Calculated properties

PtP2O2 [R-3m] / r²SCAN+rVV10 / density: 6.184 g/cm³ / mean distance to the nearest neighbour: 2.060 Å / lattice constant a: 3.020 Å / lattice constant c: 29.47 Å / mean distance from the P site to its first shell of neighbours: 2.122 Å
Ni1 O3 Sc1 [#62], (001)-layered antiferromagnetic order / r2SCAN meta-GGA / density: 5.269 g/cm³ / mean distance to the nearest neighbour: 1.922 Å
PNO2Br6 [C2/m] / rev-vdW-DF2 / density: 3.757 g/cm³ / mean distance to the nearest neighbour: 2.025 Å / lattice constant a: 11.15 Å / lattice constant b: 7.135 Å / lattice constant c: 6.246 Å / β of the conventional cell: 98.12 °
In1 Lu4 Pd5 [#123] / r2SCAN meta-GGA / density: 11.47 g/cm³ / mean distance to the nearest neighbour: 2.925 Å / lattice constant a: 3.400 Å / lattice constant c: 16.86 Å / mean distance from the Lu site to its 8 nearest neighbours: 2.954 Å
Ni3CuIn2 [P3m1] / DFT (PBEsol) / density: 9.063 g/cm³ / mean distance to the nearest neighbour: 2.500 Å / lattice constant a: 2.909 Å / lattice constant c: 11.73 Å / mean distance from the Ni site to its 12 nearest neighbours: 2.719 Å
ordered VRhAs0.75P0.25 [#6] / r2SCAN meta-GGA / density: 8.579 g/cm³ / mean distance to the nearest neighbour: 2.401 Å / lattice constant a: 6.121 Å / lattice constant b: 3.824 Å / lattice constant c: 7.205 Å / β of the conventional cell: 90.19 °
Mo1 Ni1 Si7 W3 [#25] / r2SCAN meta-GGA / density: 8.128 g/cm³ / mean distance to the nearest neighbour: 2.434 Å / lattice constant a: 3.421 Å / lattice constant b: 8.371 Å / lattice constant c: 6.440 Å / mean distance from the W site to its 8 nearest neighbours: 2.558 Å
Co1 Fe5 Ge1 Mn1 [#10], P2/m-type order, 29% pairs of dissimilar atoms / DFT (PBEsol) / density: 8.713 g/cm³ / mean distance to the nearest neighbour: 2.405 Å / lattice constant a: 6.864 Å / lattice constant b: 3.969 Å / lattice constant c: 6.901 Å / β of the conventional cell: 109.2 °
C26H12F6P2S4 [#2] / rVV10 / density: 1.789 g/cm³ / mean distance to the nearest neighbour: 1.288 Å / lattice constant a: 6.283 Å / lattice constant b: 8.347 Å / lattice constant c: 22.84 Å / mean distance from the P site to its 2 nearest neighbours: 1.764 Å
Al1 Ga1 Pt1 Sc4 Zn1 [#160] / r2SCAN meta-GGA / density: 5.972 g/cm³ / mean distance to the nearest neighbour: 2.804 Å / lattice constant a: 4.710 Å / lattice constant c: 23.32 Å / mean distance from the Pt site to its 8 nearest neighbours: 2.884 Å
Al1 In2 P3 [#63] / DFT (PBEsol) / density: 5.093 g/cm³ / mean distance to the nearest neighbour: 2.577 Å / lattice constant a: 5.312 Å / lattice constant b: 16.07 Å / lattice constant c: 5.342 Å / mean distance from the P site to its first shell of neighbours: 2.764 Å
Ge2 Mo1 [#180] / r2SCAN meta-GGA / density: 8.881 g/cm³ / mean distance to the nearest neighbour: 2.647 Å / lattice constant a: 4.806 Å / lattice constant c: 6.765 Å / mean distance from the Mo site to its 10 nearest neighbours: 2.724 Å; vs experimental value: Ge2 Mo1 (β, MoSi2 type, I4/mmm): density 8.91 g/cm³ (calculated from X-ray cell)